Calculated properties

According to DFT (r2SCAN), GaAlCdSe2Te2 (space group No. 5) has a volume of 30 A^3/atom.